Calculated properties

DFT-r2SCAN predicts that tetragonal ordered Mg0.2Zn0.8O (I-4m2) (-0.75% uniaxial strain along [001]) has an E(ε) − E(0) of 0.124 meV per atom and a uniaxial normal stress (compression negative) of -0.396 GPa.
DFT-PBEsol predicts that rhombohedral lanthanum scandium iron oxide (La2ScFeO6) (R-3) (at 5 GPa) has a largest single-site spin moment (m_max) of 0.913 μB.